DFT results

r2SCAN meta-GGA gives an O atom (bonded to 1 In and 2 Ga; 3.75 Å from the defect) at interstitial H (charge -1; as H on metal; nearest metals In at 1.9 Å, In at 2.0 Å, In at 3.6 Å, In at 3.7 Å and In at 3.7 Å) in a-InGaZnO4 at a low density of 5.53 g/cm³ (remark: not checked against measurements; a learned potential made the glass; usually not the lowest form at this charge; without the cell's charged background, about 0.2 eV higher per unit of positive charge; with the core hole its sign may differ) an O 1s binding energy shift in the initial-state approximation, relative to the O mean in the pristine film of 0.20 eV and an initial-state O 1s core-level binding energy shift relative to the same atom in the defect-free structure of 0.03 eV.